Calculations on the band of the antisymmetric Si-O stretch of OH bonded to Si (one mode per cell) at the reacting site before the step (O)2Hf(NEtMe)2* + H2O → (O)2Hf(NEtMe)(OH)* + HNEtMe (earlier: Hf(NEtMe)4 binds at O-H and loses NEtMe as HNEtMe, then the grafted group loses NEtMe as HNEtMe to another O-H) on amorphous SiO2 surface with 4.1 OH groups per nm² (computational cell 1.5 nm² in area) with DFT-PBEsol (remark: one small patch, and a learned potential made the glass) yield an average length of the bonds undergoing the stretching vibration of 1.609 Å.